Computed values

r2SCAN+rVV10 predicts that the band of the Si-O stretch of OH bonded to Si (mixed with the motion of the slab's own bonds; the higher in wavenumber of 2 such; one mode per cell) at the reacting site after the step O-H* + SiMe2(NMe2)2 → O-SiMe2(NMe2)* + HNMe2 on (101)-oriented alpha-cristobalite SiO2 with 4.9 Q3 Si-OH surface sites per nm² (1.6 nm² cell) (remark: the product may have lower forms) has a d_avg of the bonds involved in the stretching mode of 1.616 Å, a bond-projected interatomic force constant in Cartesian coordinates of 26.7 eV/Å² and a band composition (share of the assigned motion) of 72 %.
rev-vdW-DF2 predicts that the band of the Si-N stretch of NH2 bonded to Si (mixed with the motion of the slab's own bonds; 2 modes per cell) at the reacting site before the step N-H* + HfCl4 → N-HfCl3* + HCl on NH2/H-terminated Si(100)-(2×1) (one of each per dimer, all NH2 on the same side of the dimer row) (1.2 nm² cell) has a d_avg of the bonds involved in the stretching mode of 1.758 Å.